First-principles data

Hf4InN3 (P63/mmc), neutral H interstitial, 48-atom cell | DFT-r2SCAN (remark: doubtful) | electronic DOS in a window of about ±0.4 eV centered on the Fermi energy: 0.244 states/eV per atom
Ti2NbSn (Fm-3m, cubic), In at the Sn position, 1/8 substitution | HISS | electronic DOS in a window of about ±0.4 eV centered on the Fermi energy: 0.595 states/eV per atom
Sc8C3Se4O (R-3m, rhombohedral) | r2SCAN+SOC | electronic DOS in a window of about ±0.4 eV centered on the Fermi energy: 0.284 states/eV per atom
Ti2CoAl (Cm, monoclinic) | DFT-PBEsol | electronic DOS in a window of about ±0.4 eV centered on the Fermi energy: 1.043 states/eV per atom | largest local magnetic moment (spin contribution): 0.000 μ_B
Ru2Pt5AgAl7 (Cm, monoclinic), neutral Pt monovacancy (site 5 of 5), periodic cell with 45 atoms | DFT-HSE06 | electronic DOS in a window of about ±0.4 eV centered on the Fermi energy: 0.353 states/eV per atom
Au5Cu7 (C2/m, monoclinic), neutral Au monovacancy (next to 5 Au and 7 Cu), periodic cell with 36 atoms | MS1 | electronic DOS in a window of about ±0.4 eV centered on the Fermi energy: 0.307 states/eV per atom
5H-CaAlSi (P-6m2) | HISS | electronic DOS in a window of about ±0.4 eV centered on the Fermi energy: 0.244 states/eV per atom
ZrPd14Sn (P4/mmm, tetragonal), neutral Pd monovacancy (site 1 of 5), periodic cell with 32 atoms | DFT-HSE06 | electronic DOS in a window of about ±0.4 eV centered on the Fermi energy: 0.659 states/eV per atom
Mg2RhSn (P63/mmc, hexagonal), Ni at the Rh position, 1/8 substitution | r2SCAN+rVV10 | electronic DOS in a window of about ±0.4 eV centered on the Fermi energy: 0.324 states/eV per atom
Ba2Au6ZnGa (R-3m, rhombohedral) | BEEF-vdW | electronic DOS in a window of about ±0.4 eV centered on the Fermi energy: 0.403 states/eV per atom
TiRu3Al2 (P4/mmm), neutral Al-on-Ti antisite, 24-atom cell | optB88-vdW | electronic DOS in a window of about ±0.4 eV centered on the Fermi energy: 0.666 states/eV per atom
SrCoSeO6 (P312, trigonal) | DFT-r2SCAN (remark: doubtful: the run may have ended in a false, metastable or unconverged electronic or spin state) | electronic DOS in a window of about ±0.4 eV centered on the Fermi energy: 0.313 states/eV per atom | spin polarization near the Fermi level: -95.01 %